Calculated properties

BaTiO3/BaSnO3 superlattice (perovskite structure, (001) orientation), 2/2 cation-layer stacking, stress-free
functional: r²SCAN+rVV10
remark: not checked against measurements
energy measured from the phase-separated perovskites 0.5 BaTiO3 + 0.5 BaSnO3: 6.3 meV per formula unit